Simulation summary

At the HSE06+D3 level, an atomically thin sheet of Bi2Sb4S3Te6 (space group Cm) (2-layer-thick film) shows a calculated smallest direct gap of 0.861 eV.